Computed values

At the transition-state theory on HSE06-D3(BJ)//r2SCAN+rVV10 level, the reaction [C6H5N]H* + HfCl4 → [C6H5N]HfCl3* + HCl at a full inhibitor layer of aniline (bound by aniline → C6H6N* + H*; 1.4 per nm²), less one molecule per cell, on dried a-SiO₂ substrate with strained Si exposed at the surface and free OH at 1.4 groups/nm² (1.45 nm² cell, gas at 10 Pa) (remark: not checked against measurements; an unconfirmed saddle; one patch of a glass that a learned potential made; the slab has a lower form; with estimated vibrations) shows a log10 of the net turnover frequency in s⁻¹ at 150 °C, neglecting competing reactions of -9.3, a log10 of the net turnover frequency in s⁻¹ at 250 °C, neglecting competing reactions of -5.1 and a log10 of the net turnover frequency in s⁻¹ at 350 °C, neglecting competing reactions of -3.9.
At the transition-state theory on optB88-vdW//r2SCAN+rVV10 level, the reaction HfCp(OMe)3 → C8H13HfO3* + H* (by C-H scission; HfCp(OMe)3 = (cyclopentadienyl)trimethoxohafnium) at a full inhibitor layer of aniline (bound by aniline → C6H6N* + ½ H2; 2.0 per nm²), less one molecule per cell, on bare W(110) (1.48 nm² cell, gas at 10 Pa) (remark: not checked against measurements; with estimated vibrations) shows a log10 of the net turnover frequency in s⁻¹ at 150 °C, neglecting competing reactions of 4.0, a log10 of the net turnover frequency in s⁻¹ at 250 °C, neglecting competing reactions of 4.1 and a log10 of the net turnover frequency in s⁻¹ at 350 °C, neglecting competing reactions of 4.1.
At the transition-state theory on r2SCAN+rVV10 level, the reaction [C11H19O2]* + HfCp(NMe2)3 → NMe2* + [C11H19O2]Hf(C5H5)(NMe2)2* (HfCp(NMe2)3 = (cyclopentadienyl)tris(dimethylamido)hafnium) at a full inhibitor layer of 2,2,6,6-tetramethyl-3,5-heptanedione (enol) (bound by Hthd + OH* → C11H19O2* + H2O; 1.7 per nm²), less one molecule per cell, on non-crystalline HfO₂ with 6.7 surface OH groups per square nanometer (1.19 nm² cell, gas at 10 Pa) (remark: not checked against measurements; a product has no bond to the surface, and might desorb; from a constrained structure, not a true saddle; one patch of a glass that a learned potential made; with estimated vibrations) shows a log10 of the net turnover frequency in s⁻¹ at 150 °C, neglecting competing reactions of -22.6, a log10 of the net turnover frequency in s⁻¹ at 250 °C, neglecting competing reactions of -19.1 and a log10 of the net turnover frequency in s⁻¹ at 350 °C, neglecting competing reactions of -16.7.
At the transition-state theory on r2SCAN+rVV10 level, the reaction SiH3(NiPr2) → SiH2(NiPr2)* + H* (SiH3(NiPr2) = (diisopropylamino)silane) on bare (0001) face of ruthenium (1.01 nm² cell, gas at 10 Pa) (remark: this method missed its lab check on sticking probabilities; a lower, reacted state exists; an upper limit; no saddle was found; other bonds change too) shows a log10 of the net turnover frequency in s⁻¹ at 150 °C, neglecting competing reactions of 4.3, a log10 of the net turnover frequency in s⁻¹ at 250 °C, neglecting competing reactions of 4.3, a log10 of the net turnover frequency in s⁻¹ at 350 °C, neglecting competing reactions of 4.3 and a log10 of the net turnover frequency in s⁻¹ at 450 °C, neglecting competing reactions of 4.2.
According to transition-state theory on ωB97M-V//r2SCAN+rVV10, the reaction O-H* + SiHCl3 → O-SiCl3* + H2 on non-crystalline Al₂O₃ with 7.2 surface OH groups per square nanometer (1.11 nm² cell, gas at 10 Pa) (remark: r2SCAN+rVV10 missed its lab check on sticking probabilities; a higher saddle may lie on the way; includes a surface proton's move; one patch of a glass that a learned potential made; other bonds change too; the slab has a lower form; with estimated vibrations) has a log10 of the net turnover frequency in s⁻¹ at 150 °C, neglecting competing reactions of 1.7, a log10 of the net turnover frequency in s⁻¹ at 250 °C, neglecting competing reactions of 1.2, a log10 of the net turnover frequency in s⁻¹ at 350 °C, neglecting competing reactions of 1.0 and a log10 of the net turnover frequency in s⁻¹ at 450 °C, neglecting competing reactions of 0.8.
At the transition-state theory on rev-vdW-DF2//r2SCAN+rVV10 level, the reaction Si(nPr)(OMe)3 → Si(nPr)(OMe)2* + OMe* (Si(nPr)(OMe)3 = trimethoxy(propyl)silane) on non-crystalline TiO₂ with 4.1 surface OH groups per square nanometer (1.46 nm² cell, gas at 10 Pa) (remark: this method missed its lab check on sticking probabilities; one patch of a glass that a learned potential made; the product can fall back, so it assumes a further step that takes 1 s) shows a log10 of the net turnover frequency in s⁻¹ at 150 °C, neglecting competing reactions of -2.6, a log10 of the net turnover frequency in s⁻¹ at 250 °C, neglecting competing reactions of -5.3, a log10 of the net turnover frequency in s⁻¹ at 350 °C, neglecting competing reactions of -7.2 and a log10 of the net turnover frequency in s⁻¹ at 450 °C, neglecting competing reactions of -8.5.
According to transition-state theory on r2SCAN+rVV10, the reaction N-H* + SiMe3(NMe2) → N-SiMe3* + HNMe2 (SiMe3(NMe2) = (dimethylamino)trimethylsilane) on Si-H/NH-terminated β-Si₃N₄(0001) (6.0 and 6.0 nm⁻², respectively) (1.50 nm² cell, gas at 10 Pa) (remark: this method missed its lab check on sticking probabilities) has a log10 of the net turnover frequency in s⁻¹ at 150 °C, neglecting competing reactions of -24.7, a log10 of the net turnover frequency in s⁻¹ at 250 °C, neglecting competing reactions of -20.9, a log10 of the net turnover frequency in s⁻¹ at 350 °C, neglecting competing reactions of -18.3 and a log10 of the net turnover frequency in s⁻¹ at 450 °C, neglecting competing reactions of -16.4.